First-principles data

MACE-MPA-0 (machine-learned potential) run on GdSH [P6̄m2] finished: cell volume per atom = 15.7 Å³/atom
HSE12+SOC run on C₄H₅BrN₂O [P1̄] finished: calculated minimum vertical band gap = 5.517 eV, hole eff. mass (directional harmonic avg.) = 3.011 m0
HSE06+D3 run on ZrSe₃ (zirconium triselenide) [P2₁/m], uniaxial strain ε = +1.6% along [001] finished: longest Zr–neighbour distance in the first coordination sphere = 2.870 Å, mean transverse strain ε_trans = -0.198 %
r2SCAN-L run on TaMo₂S₂Se₄ [P3m1] (remark: doubtful: it includes the strain energy of another functional's geometry) finished: heat of formation = -0.87 eV atom⁻¹